First-principles data

Calculations on Tc on Zn's site in wurtzite ZnO [P63mc] (in its lowest form at each charge) with HSE06 (remark: not checked against measurements) yield a relaxation volume at charge +1, Fermi level at the top of the valence band of 10.3 Å^3, a relaxation volume (charge state +1, electron reservoir at the CBM) of 12.9 Å^3, a linear strain dependence of the formation energy under in-plane biaxial tension on (001), defect charge +1, Fermi level pinned at the valence band edge of -201 meV/%, a dE_f/dε for uniaxial stress ∥ [100] (ε > 0 in tension, q = +1, E$_{F}$ = E$_{VBM}$, min. over orientations) of -80 meV/% and an upper limit over orientations of the formation energy vs. tensile strain slope, uniaxial stress along [100], charge +1, Fermi energy at the valence band edge of -45 meV/%. Calculations on Pt on Al's site in luzonite Ga3AlAs4 [P-43m] (an ordered alloy) with r²SCAN with HSE06 band edges (remark: spin-orbit coupling matters here, and is left out; less sure for a partly filled d or f shell; a lower state may be missing) yield a (+1/0) donor level above the valence band of 0.45 eV, a (+1/0) donor level below the conduction band of 1.22 eV, a (0/−1) acceptor level above the valence band of 0.85 eV, a (0/−1) acceptor level below the conduction band of 0.82 eV, a (−1/−2) double acceptor level above the valence band of 1.30 eV and a (−1/−2) double acceptor level below the conduction band of 0.37 eV. Calculations on an O vacancy near the interfaces of ZrO$_{2}$ over SiO$_{2}$ on Si(001) (0.1 Å from the second SiO$_{2}$/ZrO$_{2}$ interface, numbered 3, into amorphous ZrO$_{2}$, 1 Si + 2 Zr bonded) with r2SCAN (remark: one site in one model; a metastable level in HSE06; a lower structure may be missing; the same calculation in HSE06 missed its lab check) yield a Fermi energy relative to the Si VBM at which charge states +2 and +1 are equally stable of 0.75 eV. Calculations on one NO molecule in PSG with a 1:8 P:Si atomic ratio (modeled as Si$_{32}$P$_{4}$O$_{74}$) (at one cell's bottleneck, in a ring of 6 Si, 2 P and 8 O atoms, centred 1.5 Å from the nearest atom of the undisturbed glass, closest contact N to O 2.16 Å, at the transition state) with r²SCAN+rVV10 (remark: the glass is a bond-switching model; the search can miss sites where the gas takes an electron or reacts) yield a highest harmonic vibrational wavenumber of the guest in the rigid glass of 1870 cm-1, a 2nd highest harmonic frequency of the guest (host atoms fixed) of 320 cm-1, a 3rd highest harmonic frequency from the guest-only partial Hessian of 270 cm-1, a 4th highest harmonic vibrational wavenumber of the guest in the rigid glass of 200 cm-1 and a 5th highest harmonic vibrational wavenumber of the guest in the rigid glass of 160 cm-1. Calculations on the ligand transfer O* + TaF5 → O-TaF4* + F*, which hands F to a top Si atom (originally bonded to 4 O) on amorphous SiO$_{2}$ at a free-OH density of 1.4 nm⁻² (lateral cell area of 1.45 nm²) with rev-vdW-DF2//r²SCAN+rVV10 (remark: not checked against measurements; a higher saddle may lie on the way; a lower path may exist; one patch of a glass that a learned potential made; other bonds change too; the barrier may be largely the molecule's release from another site; the site is in a strained three-membered ring; the surface is metastable, as it has a lower form) yield a reverse activation energy of 1.88 eV. With RPBE on r²SCAN geometries, we obtain for titanium-site gold (Au$_{\mathrm{Ti}}$) in B$_{2}$Ti [P6/mmm] (remark: not checked against measurements; may not be converged with the cell's size) an Au impurity formation energy, referenced to bulk Au and bulk Ti of 7.25 eV. With r²SCAN on HSE06 geometries, we obtain for oxygen-site nitrogen adjacent to hafnium-site titanium (N$_{\mathrm{O}}$–Ti$_{\mathrm{Hf}}$) in HfO$_{2}$ [Pca2$_{1}$] (charge 0, spin 1/2, on the O site with 3 Hf at a mean 2.10 Å, about C1 symmetry, nucleus: Hf with 6 O at 2.03 to 2.24 Å and 1 N at 2.26 Å, 2.26 Å from the atom with the most spin) (remark: hardly checked against measurements for such a metal; this charge is never the stable one; the electron may be partly the host's own; the isotropic part lacks core polarization) a ¹⁷⁷Hf isotropic hyperfine parameter a$_{iso}$ of -18.0 MHz and a ¹⁷⁷Hf dipolar HFC A$_{dip}$ (A∥ = A$_{iso}$ + 2A_dip) of -0.37 MHz. Calculations on NH$_{3}$* dissociation to NH$_{2}$* + H* on PF$_{3}$/Ru(0001) with 2.9 PF$_{3}$ species/nm² (simulation cell of 1.02 nm² in the surface plane) with RPBE//rev-vdW-DF2 yield an activation energy (E$_{a}$) relative to the adsorbed reactant state of 1.43 eV, a reverse activation barrier from the separately adsorbed products of 1.29 eV and a transition-state energy relative to that on the clean surface, both referenced to the gas phase of -0.09 eV. With harmonic transition-state theory on r²SCAN+rVV10//rev-vdW-DF2, we obtain for the reaction Al(CH3)* → Al* + CH3* on Al/Rh-terminated RhAl(110) precovered with 5.9 Al(CH3) per nm² (1.01 nm² cell) (remark: the same calculation in rev-vdW-DF2 missed its lab check on clean surfaces' barriers; the barrier may be too high, as the path starts above the reactants' lowest state; the saddle has no imaginary mode on a rigid slab) a log10 k$_{fwd}$ (s⁻¹) at 200 °C of -9.4, a log10 k$_{fwd}$ (s⁻¹) at 300 °C of -5.5 and a log10 k$_{fwd}$ (s⁻¹) at 400 °C of -2.8. Calculations on the reaction Ti(NMe2)3* → Ti(NMe2)2* + NMe2* (further dissociation; following Ti(NMe2)4 → Ti(NMe2)3* + NMe2*; the grafted Ti is bonded to three N of the surface) on bare β-Si3N4(0001) (periodic cell with a 1.50 nm² cross section) with r²SCAN+rVV10 (remark: the saddle may be that of another motion; charges from the smooth valence density) yield a q$_{Bader}$(reacting Si) at the TS of 3.06 e and a q$_{Bader}$(reacting Ti) at the TS of 2.03 e. With r²SCAN on HSE06 geometries, we obtain for Mg on Zr's site next to a vacancy of O in monoclinic ZrO2 [P21/c] (charge +1, spin 1/2, on the O site with 3 Zr at a mean 2.09 Å, about C1 symmetry, nucleus: Zr with 7 O at 2.09 to 2.34 Å, 3.9 Å from the atom with the most spin) (remark: this charge is never the stable one; the isotropic part lacks core polarization; in a test radical the isotropic part was over 25% off the all-electron value) a ⁹¹Zr anisotropic hyperfine coupling constant b (A∥ = a + 2b) of 0.11 MHz. Calculations on a single oxygen vacancy flanked by 2 N that substitute for 2 O, near the interface of amorphous HfO$_{2}$ on amorphous In$_{3}$GaZn$_{2}$O$_{8}$ (z = 0.5 Å into amorphous In$_{3}$GaZn$_{2}$O$_{8}$, with z = 0 at interface 1) with TASK (remark: one site in one model; the glass itself may hold the carrier; involves a charge at which two N have bonded as N2 or its anion; the defect moves or rebonds away from this site; the same calculation in HSE06 missed its lab check) yield an ε(+5/-2) − E$_{VBM}$, a-In$_{3}$GaZn$_{2}$O$_{8}$ of 1.47 eV. Calculations on anti-site disordering in AlZr [Cmcm] (long-range order parameter S = 0.00, with 1 fully ordered and 0 fully disordered) with PBEsol (remark: the lattice partly rebuilt itself on relaxing; a cell changed shape, which a film might not allow) yield an rms displacement u$_{rms}$ of atoms from their lattice sites of 0.72 Å and a maximum principal strain relative to the perfect crystal at equal volume, in any cell, ±2 percentage points of 14.4 %. Calculations on nitrogen-site fluorine adjacent to gallium-site manganese (F$_{\mathrm{N}}$–Mn$_{\mathrm{Ga}}$) in GaN (lowest-energy configuration for each charge state) with HSE06 (remark: not checked against measurements) yield a (+2/+1) double donor level above the valence band of 0.72 eV, a pressure coefficient of the (+2/+1) transition level relative to the valence band maximum of 7 meV/GPa and a pressure coefficient of the depth of the (+2/+1) charge transition level below the conduction band edge of 31 meV/GPa. With r2SCAN, we obtain for vacancy-assisted chromium migration in Al$_{3}$Ni$_{2}$ [P$\bar{3}$m1] (Ni sublattice, paired with V_Ni, rich limits at the elemental references or the onset of spontaneous vacancy formation, other compounds not considered) (remark: this method missed its lab check; an upper bound; diffusion in real samples may be far faster) an activation energy for diffusion including vacancy formation in the nickel-rich limit of 4.43 eV and an activation energy for diffusion including vacancy formation in the aluminum-rich limit of 2.83 eV. Calculations on a surface Si atom (bonded to 3 C, and to C of the adsorbate; 0.1 Å above the adsorbate-free surface's top heavy atom) beside reacted GaMe3 (split into C2H6Ga (on C) and CH3 (on Si)) on bare 4H-SiC(11$\bar{2}$0) (adsorbed at an areal density of 0.93/nm²) with r²SCAN on r²SCAN+rVV10 geometries (remark: other products may be lower) yield a Si Bader charge (ground state) of 2.77 e and a QTAIM charge of Si in the presence of the core hole, including the hole's charge of 1.79 e. With r²SCAN on r²SCAN+rVV10 geometries, we obtain for a C atom (bonded to H and 2 C, and to Al of the surface; one of 2 alike) of adsorbed RuCp2 (with a ligand detached from its metal) on pristine AlN(10$\bar{1}$0) (adsorbed at an areal density of 1.08/nm²) (remark: partly dissociated, with a bond stretched by over 18%) a C Bader charge (ground state) of -0.32 e, a QTAIM charge of C in the presence of the core hole, including the hole's charge of -1.37 e and an adsorbate's uptake of Bader electrons in response to core ionisation (overstates the charge transfer) of 0.20. Calculations on atomic H on the (110) facet of IrAl terminated by both Al and Ir, precovered with 5.9 Al(CH$_{3}$) per square nanometre (simulation cell of 1.02 nm² in the surface plane) with optB88-vdW//rev-vdW-DF2 (remark: the same calculation in rev-vdW-DF2 missed its lab check on clean surfaces) yield a formation energy relative to H$_{2}$(g) of -0.12 eV and a ΔΔE_ads vs. clean surface (positive = weaker binding) of 0.46 eV. Calculations on Hf$_{0.5}$Zr$_{0.5}$O$_{2}$ in the tetragonal P42/nmc structure with Lu replacing 6.25% of the cations, charge-balanced by vacancies on 1.56% of the O sites (on a (111) polar-phase template at 0% epitaxial strain, in its own energetically favored orientation, one Hf$_{15}$Zr$_{15}$Lu$_{2}$O$_{63}$ quasirandom configuration) with r2SCAN (remark: the same calculation in r2SCAN+rVV10 missed its lab check) yield an energy relative to the polar orthorhombic Pca2_1 film of 31.1 meV per formula unit. With binary-encounter-Bethe (BEB) theory on G0W0 levels//ωB97X-D3(BJ), we obtain for gaseous tBu (name: tert-butyl radical) (remark: not checked against measurements) a total EI cross section (8 eV) of 0.0827 Å², a total EI cross section (10 eV) of 0.347 Å², a total EI cross section (12 eV) of 0.577 Å², a total EI cross section (15 eV) of 1.56 Å², a total EI cross section (20 eV) of 4.32 Å² and a total EI cross section (30 eV) of 8.31 Å². With r2SCAN, we obtain for rock salt ZnO with Al on 4.17% of the cation sites and compensating vacancies on 2.08% of the cation sites (stress-free, one quasi-random Zn45Al2O48 cell) an a-axis length of 4.255 Å. Calculations on an O atom (bonded to 3 In at 2.04 to 2.14 Å) in amorphous In-Ga oxide (In:Ga = 2:1) (defect-free, quenched sample 6) with r²SCAN with semicore states (remark: such values missed their lab check; a learned potential made the glass) yield a ¹⁷O quadrupolar coupling constant C_Q of 5.93 MHz. Calculations on the band of the antisymmetric deformation of CH3 bonded to N (the higher in wavenumber of 2 such; 2 modes per cell) at the reacting site after the step SiMe3(NMe2) → SiMe3* + NMe2* on bare Mo(110) (1.1 nm² cell) with r²SCAN+rVV10 (remark: such values missed their lab check in r2SCAN+rVV10; the product may have lower forms) yield an intensity-weighted average harmonic wavenumber of 1479 cm-1 and an ω$_{harm}$ (D in place of H) of 1069 cm-1. With r²SCAN with semicore states, we obtain for a Ga atom (bonded to 4 O at 1.82 to 1.88 Å) in amorphous indium gallium zinc oxide with an atomic ratio of In:Ga:Zn = 3:2:1 (defect-free quenched configuration #7) (remark: such values missed their lab check; a learned potential made the glass) a gallium-71 quadrupolar coupling C_Q of -23.1 MHz. With ωB97M-V/SMD//B3LYP-D4, we obtain for the second intermediate in the aqueous cleavage of the Sn-O bond of Sn(CH3)(OH)2-OSn(OH)2CH3 (a cluster model of a tin-oxo resist) by HF2⁻ with NH4⁺ (3 further explicit waters, etchant at 1 mol/L, its parts already together, a path on which the metal first binds the new group; at this point: with the bond whole and a new group other than water on the metal) a Wiberg bond order between the central Sn and the leaving O of 0.65. With HSE06, we obtain for germanium-site chromium (Cr$_{\mathrm{Ge}}$) in rutile GeO$_{2}$ (charge -1, spin 3/2, about D2h symmetry, nucleus: Ge with 6 O at 1.84 to 1.92 Å, 3.43 Å from the atom with the most spin, mean of 4 alike) (remark: the isotropic part lacks core polarization) a ⁷³Ge principal hyperfine coupling constant of smallest magnitude of -0.98 MHz, an intermediate-magnitude principal value of the ⁷³Ge hyperfine tensor of -1.00 MHz and a germanium-73 hyperfine interaction along the principal axis of strongest coupling of -1.29 MHz. With r2SCAN, we obtain for an O atom (bonded to 2 Ga and 1 Zn; 3.01 Å from the defect) at an O vacancy holding one H (charge +1; as H on metal; the missing O was bonded to 1 In and 2 Zn; nearest metals Zn at 1.9 Å, Zn at 1.9 Å, In at 2.8 Å, Ga at 3.2 Å and Ga at 3.4 Å) in amorphous indium gallium zinc oxide with an atomic ratio of In:Ga:Zn = 1:1:2 (remark: such values missed their lab check; a learned potential made the glass) a ¹⁷O quadrupolar coupling constant C_Q of 5.45 MHz and an asymmetry η$_{Q}$ of the quadrupole coupling tensor of 0.06. Calculations on a Si atom (in C7H20NSi, which has no bond to the surface; bonded to 3 C and N) of reacted SiMe3(NEt2) (turned into C7H20NSi (with H from the slab, with no bond to the surface)) on hydroxylated anatase TiO$_{2}$ (001) facet with 4.7 singly coordinated OH groups per nm² (adsorbed at an areal density of 0.78/nm²) with HSE06 ΔSCF on r²SCAN+rVV10 geometries (remark: not checked against measurements; the real surface's full reconstruction is left out; other products may be lower) yield a core-level Si 2p3/2 binding-energy shift (relative to Si bonded to N and 3 C in gaseous SiMe3(NEt2)) of 1.58 eV. Calculations on an In atom (bonded to 6 O; 2.59 Å from the defect) at interstitial H (charge -1; as a hydroxyl; nearest metals In at 2.6 Å, In at 2.6 Å, In at 2.7 Å, Ga at 3.1 Å and In at 3.1 Å) in amorphous indium gallium zinc oxide with an atomic ratio of In:Ga:Zn = 4:1:1 with r2SCAN (remark: such values missed their lab check, which had only other elements; a learned potential made the glass; metals trap two of the electrons, and in HSE06 such forms are almost never as stable as charge +1; includes a lasting rearrangement of the glass) yield a QCC C_Q for In-115 of -207 MHz and an asymmetry η$_{Q}$ of the quadrupole coupling tensor of 0.31. Calculations on solute V atoms in HfN [Fm$\bar{3}$m] (rich limits from the elemental reference phases or the onset of spontaneous vacancy formation, neglecting secondary compound phases) with PBEsol on r²SCAN geometries (remark: not checked against measurements) yield an equilibrium E$_{a}$ for interstitial diffusion from the ground-state site, Hf-rich of 7.91 eV and an equilibrium E$_{a}$ for interstitial diffusion from the ground-state site, N-rich of 9.81 eV. With rev-vdW-DF2, we obtain for a 5-layer stack of BN in Ab Bc Ca Bc Cb stacking (atomic planes listed from the bottom, A/B/C for anions and a/b/c for cations) (remark: not checked against measurements; this method probably binds layers somewhat too strongly) an interlayer adhesion energy per interface of 21.28 meV/Å². With HISS, we obtain for a boron substitutional adjacent to a vacancy (B$_{\mathrm{Ge}}$–V$_{\mathrm{Ge}}$) in Ge (net magnetization 0 μB (q = -1), 1 μB (q = -2)) (remark: the spin is unsure; the pair isn't bound at some charges; such values missed their lab check) a photoluminescence linewidth at 0 K for recombination of a conduction-band electron with the defect in charge state -1 of 0.09 eV and a FWHM at 0 K of the luminescence from hole capture by a centre of charge -2 of 0.06 eV.